First-principles data

[r2SCAN+rVV10] amorphous HfO₂ bearing 6.7 fluorine atoms per square nanometer, Cl atom (bonded to Hf of the surface) of reacted HCl (split into Cl (on Hf) and H (on O)), coverage 0.84 per nm² (remark: one small patch, and a learned potential made the glass; the surface is metastable, as it has a lower form; other products may be lower): adsorbate–substrate bond distance d(Cl–Hf) = 2.44 Å, z − z(top heavy atom of the adsorbate-free surface) = -1.2 Å
[r2SCAN ΔSCF on r2SCAN+rVV10 geometries] H-covered Ru(0001) (θ = 1 ML, fcc sites), C atom (bonded to F, and to 3 Ru of the surface) of intact adsorbed CF, coverage 0.99 per nm² (remark: its lab check passed, but had no case like this; at best metastable, as a reacted form is lower; a bond of the surface opens): BE(C 1s) relative to the Fermi edge with single-line experimental calibration = 284.97 eV
[harmonic transition-state theory on r2SCAN+rVV10//rev-vdW-DF2] Ti(CH₃)Cl₂* → Ti(CH₃)Cl* + Cl* on C49 TiSi₂(021) (Si-terminated, a < c < b setting) (remark: the same calculation in rev-vdW-DF2 missed its lab check on barriers; the surface itself rearranges; the saddle has no imaginary mode on a rigid slab; the barrier may be far too high, as the path may not begin at the reactant's lowest pose; the saddle is mainly another motion than the bond's breaking): log10 of the forward rate constant in s⁻¹ at 200 °C = 5.3, log10 of the forward rate constant in s⁻¹ at 300 °C = 6.6, log10 of the forward rate constant in s⁻¹ at 400 °C = 7.5
[r2SCAN+rVV10] α-cristobalite SiO2(101) with 4.9 single silanols per nm², band of the O-C stretch of CH3 bonded to O (mixed with the Si-O stretch of O bonded to C and Si; 3 modes per cell) at the reacting site after the step O-H* + Si(nPr)(OMe)3 → O-Si(OMe)3* + C3H8, 1.6 nm² cell (remark: such values missed their lab check in r2SCAN+rVV10; the product may have lower forms): harmonic wavenumber of the lowest mode in the band = 1087 cm^-1, position of the band's highest-lying mode in the harmonic approximation = 1110 cm^-1
[r2SCAN+rVV10//rev-vdW-DF2] reaction Co(tmeda)Cl2(g) + 3 SiH2I2(g) → CoSi2(s) + tmeda(g) + SiCl2(g) + 3 H2(g) + 3 I2(g), tmeda: tetramethylethylenediamine (remark: this method missed its lab check, putting depositions too far uphill): reaction energy without zero-point or thermal corrections = 4.44 eV, ΔG at 200 °C with each gas at 1 bar = 2.04 eV, ΔG at 300 °C with each gas at 1 bar = 1.60 eV, ΔG at 400 °C with each gas at 1 bar = 1.16 eV
[GGA-PBEsol] bare Ir(111), band of the scissor of NH2 bonded to two Ir (2 modes per cell) at the reacting site after the step N2H4 → NH2* + NH2* (N2H4 dissociates at its N-N bond), 1.0 nm² cell (remark: such values missed their lab check in r2SCAN+rVV10; the product may have lower forms): harmonic vibrational frequency (intensity-weighted average) = 1451 cm^-1
[r2SCAN+rVV10 on rev-vdW-DF2 geometries] bare tetragonal SrTiO3(001), TiO2-ended, ordered monolayer of the thiol C8H18S (R-SH → RS* + H*, R = octyl, H* on a surface anion) (remark: not checked against measurements; a small difference, which magnifies errors; at one density or more, protons moved, so the layer isn't quite the equation's product): energy change per molecule added on taking the packing density from 3.30 to 4.95 per nm² (negative if energy is released) = -1.8 eV
[DD-r2SCAN] zinc-blende InP (space group F-43m), O on P's site next to Sn on In's site, in its lowest form at each charge: lowest eigenvalue of the elastic dipole tensor in charge state 0 (positive for lattice expansion) = -11.6 eV, median of the three elastic dipole tensor eigenvalues for the defect with charge 0 (positive when the crystal tends to expand) = -11.6 eV, maximum eigenvalue of the elastic dipole tensor Pij for q = 0 (positive = expansive) = 2.2 eV
[collision-limit rate theory on CCSD(T)//ωB97X-D3(BJ)] gas-phase reaction RhHCl₂ + H₂ → RhH₂Cl + HCl (remark: the same calculation in ωB97M-V missed its lab check on rates; no saddle was found, and the real rate may be far lower; a large T1 diagnostic; one step's saddle wasn't found in DFT; the pair may lose H2 instead; needs a change of spin, so may be far slower): base-10 logarithm of an upper bound to the singlet-path bimolecular rate constant in cm³ molecule⁻¹ s⁻¹ at 100 °C in the high-pressure limit = -10.1, base-10 logarithm of an upper bound to the singlet-path bimolecular rate constant in cm³ molecule⁻¹ s⁻¹ at 200 °C in the high-pressure limit = -9.8, base-10 logarithm of an upper bound to the singlet-path bimolecular rate constant in cm³ molecule⁻¹ s⁻¹ at 300 °C in the high-pressure limit = -9.6, base-10 logarithm of an upper bound to the singlet-path bimolecular rate constant in cm³ molecule⁻¹ s⁻¹ at 400 °C in the high-pressure limit = -9.5
[r2SCAN+rVV10] Mo_Al near the interface of monolayer MoS₂ capped with amorphous Al₂O₃, 5.0 Å into the amorphous Al2O3 from interface 1, at a site bonded to 4 O, Fermi level at the VBM of monolayer MoS2, against bcc Mo and fcc Al (remark: one site in one model; includes a wider rearrangement of the stack; not converged with the cell's size; not checked against measurements): formation energy (q = +3) = 1.85 eV, formation energy (q = +1) = 2.86 eV
[RPBE//r2SCAN+rVV10] ZnF₂(110) slab, ligand transfer F* + AlCl(CH3)2 → Cl* + AlF(CH3)2, which hands Cl to a top Zn atom (originally bonded to 5 F; already with 1 Cl in place of as many F), 1.65 nm² cell (remark: not checked against measurements): overall reaction energy for the lowest-energy surface structure found, separated reactants to separated products = -0.18 eV
[HSE06 hybrid DFT] beta-Si3N4 (space group P63/m), C on Si's site next to Ti on Si's site, charge +1, spin 1/2, about C1 symmetry, nucleus: Si with 4 N at 1.72 to 1.73 Å, 1.72 Å from the atom with the most spin, the higher in isotropic coupling's size of 2 such (remark: the isotropic part lacks core polarization): isotropic hyperfine interaction with the ²⁹Si nucleus = 32.0 MHz, anisotropic ²⁹Si hyperfine constant b (A∥ = a + 2b) = 0.55 MHz
[r2SCAN meta-GGA] Si diffusion along the Σ11 (332)[1-10] symmetric tilt grain boundary in bcc W (remark: this method missed its lab check): migration energy of the Si–vacancy pair on W sites along [11̄0] = 2.49 eV, migration energy of the Si–vacancy pair on W sites along [113̄] = 1.99 eV, barrier to silicon migration by an interstitial or interstitialcy mechanism along [11̄0] = 3.74 eV, barrier to silicon migration by an interstitial or interstitialcy mechanism along [113̄] = 2.27 eV
[HSE06 hybrid DFT] monoclinic gallium oxide, Li–Be complex (LiGa–BeGa), charge -2, spin 1/2, on the Ga site with 4 O at a mean 1.84 Å and the Ga site with 6 O at a mean 2.00 Å, about C1 symmetry, nucleus: Ga with 4 O at 1.81 to 1.86 Å, 3.37 Å from the atom with the most spin (remark: the isotropic part lacks core polarization): Fermi contact term for ⁶⁹Ga = -6.60 MHz, ⁶⁹Ga anisotropic hyperfine parameter b (A∥ = a + 2b) = 0.45 MHz
[LAK on r2SCAN geometries] a-In–Ga–Zn–O with cation ratio In:Ga:Zn = 1:4:1, O atom (bonded to 3 Ga; 3.96 Å from the defect) at interstitial H (charge +1; as a hydroxyl; nearest metals Zn at 2.5 Å, Ga at 2.6 Å, In at 2.6 Å, Ga at 2.8 Å and Ga at 2.8 Å) (remark: such values missed their lab check; a learned potential made the glass; includes a lasting rearrangement of the glass): ¹⁷O quadrupole coupling constant (C_Q) = 4.78 MHz
[transition-state theory on HSE06-D3(BJ)//r2SCAN+rVV10] otherwise bare GaN(101̄0) surface with one Sc in the nearest same-type top site not bonded to the site, reaction H* + H* → H2(g) (recombinative desorption) at two bonded surface atoms (Ga-H and N-H), 1.32 nm² cell (remark: r2SCAN+rVV10 missed its lab check on barriers): base-10 logarithm of the barrier-crossing rate constant in s⁻¹ at 700 °C = 1.3, base-10 logarithm of the barrier-crossing rate constant in s⁻¹ at 900 °C = 3.4, base-10 logarithm of the barrier-crossing rate constant in s⁻¹ at 1100 °C = 4.9
[binary-encounter-Bethe (BEB) theory on G0W0 levels//ωB97X-D3(BJ)] gaseous Zn(OSiMe3)2, name: bis(trimethylsiloxo)zinc (remark: not checked against measurements): electron energy at the ionization cross section maximum = 76 eV
[DD-PBE0 on HSE06 geometries] 4H-silicon carbide, Ti–Si complex (TiSi–SiC), 4H polytype, charge +1, spin 1/2, on the quasi-cubic site of C and the quasi-cubic site of Si, about C3v symmetry, nucleus: Si with 4 C at 1.84 to 1.98 Å and 1 Ti at 2.57 Å, 4.62 Å from the atom with the most spin, mean of 3 alike (remark: the isotropic part lacks core polarization): isotropic hyperfine interaction with the ²⁹Si nucleus = -2.17 MHz, anisotropic ²⁹Si hyperfine constant b (A∥ = a + 2b) = -3.30 MHz
[HSE06 on r2SCAN geometries] a-In–Ga–Zn–O with cation ratio In:Ga:Zn = 2:1:3, O atom (bonded to 3 In and 1 Zn; 2.74 Å from the defect) at an O vacancy holding one H (charge +1; as H on metal; the missing O was bonded to 2 In and 2 Zn; nearest metals Zn at 1.8 Å, In at 2.0 Å, In at 2.5 Å, Zn at 2.7 Å and In at 3.5 Å) (remark: such values missed their lab check; a learned potential made the glass; the sign means little, as η is near 1): ¹⁷O quadrupole coupling constant (C_Q) = -1.07 MHz
[r2SCAN meta-GGA] an O vacancy with added H near the interface of monoclinic HfO2(001) on amorphous SiO2, 0.6 Å into the amorphous SiO2 from interface 1 (remark: one site in one model; a metastable level in HSE06; the same calculation in HSE06 missed its lab check): ε(+1/0) − E_VBM (monoclinic HfO₂) = 4.30 eV
[r2SCAN meta-GGA] a-In–Ga–Zn–O with cation ratio In:Ga:Zn = 3:1:2, In atom (bonded to 6 O; 3.90 Å from the defect) at an O vacancy holding one H (charge +1; as H on metal; the missing O was bonded to 3 In and 1 Ga; nearest metals Ga at 1.9 Å, In at 2.2 Å, In at 2.3 Å, In at 2.7 Å and Zn at 3.0 Å) (remark: such values missed their lab check, which had only other elements; a learned potential made the glass): indium-115 quadrupolar coupling C_Q = -309 MHz, electric-field-gradient (EFG) asymmetry η = 0.50
[r2SCAN on r2SCAN+rVV10 geometries] clean (100) surface of silicon with p(2×2) ordering of buckled dimers, N atom (in C2H6N; bonded to 2 C, and to Si of the surface) of the adsorbed product of the step Ti(NMe2)4 → Ti(NMe2)3* + NMe2*, coverage 0.85 per nm² (remark: the product may have lower forms): atoms-in-molecules (AIM) charge on N in the ground state = -1.54 e, N Bader charge (core-hole state, incl. hole charge) = -1.35 e, Bader electrons gained by the adsorbate upon core-hole creation (overestimates the charge transfer) = 0.20
[DFT-LDA] antipolar orthorhombic (Pbca) HfO₂ doped with 12.5 cat.% La, charge-compensated by oxygen vacancies on 3.12% of the O sites, clamped to the polar phase's (001) plane at 0% biaxial strain, in its own lowest orientation, one quasi-random Hf28La4O62 cell (remark: not checked against measurements): relative energy with respect to the ferroelectric Pca2_1 film = -1.3 meV per formula unit
[r2SCAN+rVV10] short-circuited TiN(111)/Hf₀.₅Zr₀.₅O₂(001)/TiN(111) capacitor with a polar Pca2_1 film and N-terminated electrodes, 6 cation planes thick, ordered alloy, rock-salt TiN strained to fit the film, abrupt single-domain model, polarization counted from cubic fluorite, at the interface that the polarization points toward (remark: not checked against measurements; an electrode reconstructed; the film reconstructed here): area-normalised count of contacts from film hafnium to electrode titanium = 11.4 per nm², closest Hf(film)···Ti(electrode) contact = 3.21 Å, average contact length d_avg from hafnium in the film to titanium in the electrode = 3.53 Å
[r2SCAN meta-GGA] cubic Y2O3 (space group Ia-3), F on O's site next to Si on Y's site, charge -1, C1 symmetry, atom: the defect's Si, with 2 O as neighbours: O–Si–O bond angle = 108 degrees
[RPBE on r2SCAN geometries] TiAlN₂ (space group I4₁/amd), diffusion of N-site Ir via N vacancies, an ordered alloy (remark: not checked against measurements): impurity–vacancy binding energy (positive if attractive) = 1.22 eV
[HSE06 hybrid DFT] wurtzite AlN (space group P63mc), C on N's site next to Hf on Al's site, charge -1, spin 1/2, about Cs symmetry, nucleus: N with 4 Al at 1.85 to 1.91 Å, 3.6 Å from the atom with the most spin: PAW-sphere p spin population of the atom = 0.030 electrons
[RPBE//rev-vdW-DF2] dissociation of adsorbed CH₃CHCH₃ into CH₃CCH₃* and H* on Al-terminated Ni₂Al₃(101̄1) (remark: not checked against measurements): reaction energy relative to isolated adsorbed species, without coadsorbate interactions = 0.12 eV
[RPBE//rev-vdW-DF2] SiHI₂ adsorbate on delta-Ni₂Si(100) indexed with b < a < c, Ni termination, precovered with CO at 5.7 nm⁻², 1.05 nm² cell (remark: the same calculation in rev-vdW-DF2 missed its lab check on clean surfaces; the layer rearranges into a higher form than its reference, and a lower one may exist; an adsorbed state may be short-lived): ΔΔE_ads vs. clean surface (positive = weaker binding) = 1.32 eV
[rev-vdW-DF2] Zr_Mo defect at a depth of 4.6 Å in Mo/Si-terminated tetragonal MoSi₂(110): Zr z-coordinate relative to the top atoms of the clean slab (positive towards vacuum) = -4.51 Å, off-center displacement of Zr = 0.05 Å, distance between Zr and the closest Si atom = 2.67 Å, distance between Zr and the closest Mo atom = 3.22 Å, Zr Bader charge = 1.12 e, maximal displacement magnitude among host atoms = 0.12 Å
[TASK on r2SCAN+rVV10 geometries] silicon-doped 2H-WS₂ (P63/mmc) at a doping level of 7.7×10²⁰ atoms/cm³ (2.08% S-site substitution), bulk layered crystal, periodic array of neutral dopants, at the undoped r2SCAN+rVV10 lattice, no spin-orbit coupling (remark: not checked against measurements; the valence band edge is ill-defined): calculated VBM-referenced mean energy of the in-gap impurity band (IB) = 0.19 eV, calculated E_min − E_VBM for the impurity band in the gap = 0.11 eV, calculated upper edge of the in-gap impurity band relative to the VBM = 0.39 eV, electron occupancy of the impurity band in the bandgap = 0.0 %, percentage silicon character of the dopant-induced band in the gap = 23 %, contribution of the atoms neighboring Si to the in-gap impurity band = 22 %
[HISS] C interstitial near the nitrided SiO₂–4H-SiC(112̄0) interface, 7.3 Å into the 4H-SiC from interface 2, bonded to 1 C + 2 Si at charge +2, bonded to 1 C + 3 Si at charge -2 (remark: one site in one model; the same calculation in HSE06 missed its lab check): +2/+1 CTL referenced to the 4H-SiC VBM = 1.01 eV, +1/0 CTL referenced to the 4H-SiC VBM = 1.74 eV, 0/-1 CTL referenced to the 4H-SiC VBM = 3.13 eV, -1/-2 CTL referenced to the 4H-SiC VBM = 3.31 eV